{"compound": "SnGeSSe3", "space_group": "No. 6", "system": "nanosheet, 1-layer-thick film", "method": "HSE06 hybrid DFT", "remark": "doubtful", "VBM depth below vacuum [eV]": 6.28}
{"compound": "corundum-type In2O3", "system": "(0001)-oriented surface, slab thickness = 7.2 Å", "method": "DFT (PBE)", "VBM depth below vacuum [eV]": 6.71, "experiment": "In2O3 (Ia-3): ionisation energy = 8.15 eV"}
{"compound": "SrMgO2", "space_group": "No. 62", "system": "(001)-oriented surface, slab thickness = 11.4 Å", "method": "DFT (PBE)", "VBM depth below vacuum [eV]": 5.51}
{"compound": "SiSn", "space_group": "P63mc", "system": "(11-20) surface, 4.2 Å film, hydrogen-capped", "method": "DFT (PBEsol)", "VBM depth below vacuum [eV]": 5.42}